Computed values

LAK on r2SCAN geometries run on a-InGaZnO4 obtained at a quenching rate of 270 K ps⁻¹, O atom (bonded to 1 In and 2 Ga at 1.86 to 2.22 Å), pristine, quenched model 4 (remark: such values missed their lab check; a learned potential made the glass) finished: quadrupole coupling C_Q of ¹⁷O = 4.94 MHz
LAK on r2SCAN geometries run on amorphous In-Ga-Zn oxide (In:Ga:Zn = 4:1:1), O atom (bonded to 3 In and 1 Ga; 3.51 Å from the defect) at interstitial H (charge +1; as a hydroxyl; nearest metals In at 2.6 Å, Zn at 2.6 Å, In at 2.7 Å, In at 2.8 Å and Ga at 3.2 Å) (remark: such values missed their lab check; a learned potential made the glass) finished: quadrupole coupling C_Q of ¹⁷O = -2.70 MHz
r2SCAN run on Ga-Zn-O in the amorphous phase (Ga:Zn at. ratio 5:1), O atom (bonded to 2 Ga and 1 Zn at 1.83 to 1.99 Å) (the higher in coupling of 2 such), pristine, quenched model 2 (remark: such values missed their lab check; a learned potential made the glass) finished: quadrupole coupling C_Q of ¹⁷O = 5.44 MHz, field-gradient asymmetry η = 0.45
HSE06 on r2SCAN geometries run on amorphous phase of In-Ga-Zn-O with 1:1:2 cation stoichiometry, O atom (bonded to 1 Ga and 2 Zn; 3.27 Å from the defect) at interstitial H (charge +1; as a hydroxyl; nearest metals Ga at 2.4 Å, Ga at 2.6 Å, In at 2.8 Å, Zn at 3.1 Å and In at 3.3 Å) (remark: such values missed their lab check; a learned potential made the glass) finished: quadrupole coupling C_Q of ¹⁷O = 5.10 MHz
r2SCAN with semicore states run on amorphous phase of In-Ga-Zn-O with 3:1:1 cation stoichiometry, O atom (bonded to 4 In at 2.12 to 2.41 Å), pristine, quenched model 2 (remark: such values missed their lab check; a learned potential made the glass) finished: quadrupole coupling C_Q of ¹⁷O = 3.22 MHz
r2SCAN run on amorphous phase of In-Ga-Zn-O with 4:2:3 cation stoichiometry, O atom (bonded to 2 In and 1 Ga; to 3 In and 1 Ga without the defect; 3.71 Å from the defect) at interstitial H (charge +1; as a hydroxyl; nearest metals Zn at 2.4 Å, In at 2.5 Å, Zn at 2.6 Å, In at 2.7 Å and Ga at 3.0 Å) (remark: such values missed their lab check; a learned potential made the glass) finished: quadrupole coupling C_Q of ¹⁷O = 3.97 MHz, field-gradient asymmetry η = 0.77
HSE06 on r2SCAN geometries run on amorphous phase of In-Ga-Zn-O with 3:1:2 cation stoichiometry, O atom (bonded to 3 Ga; 2.67 Å from the defect) at interstitial H (charge -1; as H on metal; nearest metals Zn at 1.7 Å, Ga at 1.8 Å, In at 2.6 Å, Ga at 3.2 Å and Zn at 3.2 Å) (remark: such values missed their lab check; a learned potential made the glass; usually not the lowest form at this charge) finished: quadrupole coupling C_Q of ¹⁷O = 5.22 MHz
HSE06 on r2SCAN geometries run on amorphous phase of In-Ga-Zn-O with 2:2:1 cation stoichiometry, O atom (bonded to 1 In and 2 Ga at 1.84 to 2.14 Å), pristine, quenched model 8 (remark: such values missed their lab check; a learned potential made the glass) finished: quadrupole coupling C_Q of ¹⁷O = 6.57 MHz